DFT results

At the PBEsol level, HFeO2 (space group Pmn21) (+0.8% biaxial strain in the (001) plane) shows a net magnetic moment of 0.25 μB/atom.

At the PBEsol level, CsRbGe2Cl6 (space group Pm) (-0.8% uniaxial strain along [100]) shows a longest distance from Ge to its first shell of neighbours of 2.339 Å and a mean transverse strain of 0.271 %.

According to r2SCAN, Ag3 In1 Ni2 (space group P-6m2) (ε<sub>biax</sub> = +1% in the (0001) plane) (remark: doubtful) has an energy relative to the unstrained cell of 1.648 meV/atom.

At the PET-OMAD-S (machine-learned potential) level, C3 Ta2 Zr1 (space group C2/m) shows an energy relative to the P21/m order of 0.602 meV/atom.

According to rev-vdW-DF2, S4 W1 Zr1 (space group P2/m) (under 1 GPa pressure) has a density of states within about 0.2 eV of the Fermi level of 0.520 states/eV per atom.

According to revPBE, ordered In<sub>0.5</sub>Al<sub>0.5</sub>N (space group P3m1) ((0001) in-plane biaxial strain of +1.5%, no out-of-plane cell relaxation) has a mean electron effective mass of 0.13 m_e.

According to SevenNet-0 (machine-learned potential), HfFe2 (space group Fd-3m) has a volume of 14.3 Å³/atom.

According to PBE, B1 Co1 La1 Ni2 (space group Imma) has a largest spin moment on one atom of 0.000 μB.